DFT results

With r2SCAN, we obtain for Ca2VO3 (space group Immm) a magnetic moment of 0.00 μB/atom.
With PET-MAD-S 1.6 (machine-learned potential), we obtain for ordered In0.6Ga0.4P (space group Imm2) a volume of 23.4 Å³/atom.